Calculated properties

[r2SCAN+rVV10] fluorinated monoclinic HfO2(-111), with 18.3 F per nm², top Hf atom (originally bonded to already come out onto the surface, 6.3 Å from its site, and has 6 F) carrying 1 acnac (the surface has 1 F fewer; acnac = 4-iminopent-2-en-2-olate), in a rebuilt form of the surface, 1.31 nm² cell (remark: the surface has many rebuilt forms, and lower ones may exist; the surface is metastable, as it has a lower form): Bader charge q of the hafnium atom = 2.80 e, summed ligand Bader charge = -0.45 e, outward movement of the Hf atom = -0.55 Å, length of the shortest bond between Hf and a surface atom = 2.12 Å, N_b(Hf–surface), remaining = 4
[r2SCAN+rVV10] fluorinated monoclinic HfO2(-111) surface at a F coverage of 18.3 nm⁻², top Hf atom (originally bonded to already come out onto the surface, 6.3 Å from its site, and has 6 F) carrying 3 Br (the surface has 3 F fewer), 1.31 nm² cell of a rebuilt version of the surface (remark: the surface has many rebuilt forms, and lower ones may exist; the surface is metastable, as it has a lower form): Bader charge q of the hafnium atom = 2.49 e, summed ligand Bader charge = -1.69 e, outward movement of the Hf atom = 0.01 Å, length of the shortest bond between Hf and a surface atom = 2.17 Å, N_b(Hf–surface), remaining = 3